Computed values

Compound  Symmetry  Case  measured  Functional  Result
ThGeS  I4/mmm  -  -  r²SCAN  relative spread of the superconducting gap Δ_k across the Fermi surface in r2SCAN 145 %; ξ_clean (r²SCAN) 160 nm; clean-limit London penetration depth (r2SCAN) 61 nm; λ × mean-squared phonon energy 106.4 meV²; Allen-Dynes logarithmic average frequency ω_ln calculated with the r2SCAN functional 7.5 meV
MgZn2Te3  Cc  -  -  Boltzmann equation in r2SCAN+rVV10  ratio of maximum to minimum directional lattice thermal conductivity at room temperature from the Boltzmann transport equation with the r2SCAN functional 1.11; worst-direction phonon thermal conductivity k_ph at room temperature (Boltzmann transport, r2SCAN) 11.35 W/m-K; mean relative spectral width of the phonon modes at room temperature from Boltzmann transport theory at the r²SCAN level 1.04 %; directionally averaged lattice thermal conductivity κ_L at room temperature from the r2SCAN phonon BTE 11.96 W/m-K
(112)-oriented Ce2Ni3ZnSi4 surface  P-4m2  -  -  r²SCAN  vacuum work function 3.75 eV
MgCd2Te3  Cc  -  -  HSEsol, of the electrons alone, at long wavelengths  n_max − n_min 0.005; optical refractive index 2.512
(11-20)-oriented CrMoF6 surface  R-3  -  -  r2SCAN+U  γ_surf 1.20 J m⁻²
HfO2  P42/nmc  -  HfO2 (phase not stated): band gap = 6.0 eV (gate oxide)  G0W0 with spin-orbit coupling  theoretical bandgap 6.80 eV
BaSnS3  Pnma  -  -  HSE06  theoretical lowest direct bandgap 1.93 eV
AlB2-type MgB2  P6/mmm  -  density = 2.55 g/cm³ (AlB2 type, theoretical density)  PBEsol  theoretical density 2.68 g/cm³; formation energy with respect to competing phases -15 meV/atom; DOS at E_F 0.23 per eV per atom
CdAlSbTe  R3m  -  -  r2SCAN's bands fitted to HSE06's (with spin-orbit coupling)  input bandgap (HSE06+SOC) 1.44 eV
Sr2V3O9  Cc  gap: HSE06, wavelength: 270, thickness: 500  -  r2SCAN+U with independent particles and HSE06's gap, at long wavelengths  static refractive index in the independent-particle approximation 2.02; static birefringence Δn (IPA) 0.036
V3Te  Pm-3n  (321) surface  -  r²SCAN  γ_surf 1.89 J m⁻²
Ba2GdCu3O6  P4/mmm  -  -  Meep, on r2SCAN+U with the gap of HSE06  wire-grid extinction ratio (ER) at λ = 365 nm 2.3 dB; TM transmittance of the wire-grid polarizer at 365 nm 92 %
chalcopyrite CdSiP2  -  -  -  a model fitted to full electron-phonon transport (PBEsol, on bands fitted to HSE06's, with spin-orbit coupling)  p-type PF_max (averaged over directions, model fitted to full electron-phonon matrix elements) 11 μW/(cm K²); n-type PF_max (averaged over directions, model fitted to full electron-phonon matrix elements) 14 μW/(cm K²)
Y4ThN5  I4/m  -  -  anisotropic Eliashberg theory in r2SCAN  r2SCAN superconducting critical temperature from the anisotropic Eliashberg equations 0.0 K
Sn3Se4  Pbam  temperature: 300  -  Boltzmann equation in the hybrid HSE06  HSE06 average phonon linewidth-to-frequency ratio at room temperature 2.9 %; ratio of coherences' conductivity κ_C to total lattice thermal conductivity at room temperature (Boltzmann equation, HSE06) 9.72 %
AsS2  C2  temperature: 300  -  HSE06+D3  HSE06 κ_ph(300 K) along the crystallographic c axis from the Peierls–Boltzmann equation 1.30 W/m-K
MnZrO3  R-3  -  -  r²SCAN  maximum local magnetic moment 4.16 μ_B; magnetic polarization J 0.00 T; energy gain of the FM state over the most stable alternative spin configuration -18 meV per magnetic atom
Zn2SeS  P-4m2  -  -  r2SCAN's bands fitted to HSE06's (with spin-orbit coupling)  input bandgap (HSE06+SOC) 2.66 eV
(100)-oriented Ni3Sn7 surface  Im-3m  without spin polarization  -  r²SCAN  γ_surf 0.32 J m⁻²
Cu5ZnP  P4/mmm  -  -  G₀W₀@r2SCAN  τ_e at 2 eV (G₀W₀) 10.6 fs; mean free path for inelastic scattering of 2 eV electrons at the G0W0 level 9.5 nm; mean free path for inelastic scattering of 5 eV electrons at the G0W0 level 3.18 nm; G0W0 quasiparticle lifetime of holes 2 eV below the Fermi level 12.3 fs; hot-hole inelastic mean free path λ_h at 2 eV from one-shot GW 2.8 nm
Li2Sn2S3  P-1  -  -  r2SCAN+rVV10  theoretical density 3.49 g/cm³; atomization energy per atom 3.65 eV/atom
α-MnS  Fm-3m  -  ordered moment = 5 μB (α, for Mn, low temperature, neutron diffraction)  r²SCAN  maximum local magnetic moment 4.30 μ_B; magnetic polarization J 0.00 T; energy gain of the FM state over the most stable alternative spin configuration -116 meV per magnetic atom
B3 BeSe  -  -  -  r2SCAN with the gap of HSE06, with independent particles  max. principal optical refractive index extrapolated to zero photon energy 2.36; WDD single-effective-oscillator energy E_o 7.7 eV
Ca2PtN2  I4/mmm  -  -  r²SCAN  theoretical lowest direct bandgap 0.35 eV
YScSe3  Pnma  temperature: 300  -  Boltzmann equation in PET-MAD, on a structure that the potential relaxed and DFT didn't  mean lattice thermal conductivity κ_L at room temperature (BTE, machine learning potential) 1.69 W/m-K; largest principal value of the lattice thermal conductivity tensor at room temperature (machine learning interatomic potential, phonon BTE) 1.77 W/m-K; lowest principal lattice thermal conductivity (LTC) at room temperature from a phonon BTE calculation with a machine learning potential (MLP) 1.63 W/m-K; MLIP-based Boltzmann-transport lattice thermal conductivity anisotropy (highest/lowest direction) at room temperature 1.09; average lattice thermal conductivity without isotope scattering at room temperature from the Boltzmann transport equation with a machine-learned interatomic potential 1.70 W/m-K; mean relative phonon linewidth at room temperature (BTE, machine-learning potential) 2.52 %
KZn4P3  R-3m  -  -  HSE06  theoretical bandgap 1.20 eV
Ba3MnSb2O9  C2/c  -  -  r2SCAN+U, by a search for non-collinear orders  net magnetic moment (non-collinear calculation) 0.00 μB per formula unit
Ir7Pt  Fm-3m  -  -  r2SCAN+rVV10  magnetic moment 0.00 Bohr magnetons per atom
Ca2LaZn  Cmcm  -  -  r2SCAN+rVV10  theoretical density 3.58 g/cm³; formation energy with respect to competing phases 74 meV/atom; atomization energy per atom 2.67 eV/atom; DOS at E_F 0.69 per eV per atom
GdRu2Al10  Cmcm  (100) surface  -  r²SCAN  γ_surf 1.39 J m⁻²
Cs2NaSbBr6  Fm-3m  -  -  r2SCAN+rVV10  conduction-band density of states effective mass 1.16 mₑ; hole density-of-states effective mass 6.93 mₑ; minimum energy separation to the next conduction band for states near the CBM 0.97 eV; effective electron mass m_n* in the direction of lowest mass 0.46 mₑ; largest principal value of the conduction-band effective mass tensor 0.46 mₑ; energy separation between the CBM and the opposite-spin conduction band edge 0.00 eV
K4Fe2O5  P21/c  -  -  r²SCAN  ΔE_f -1.71 eV/atom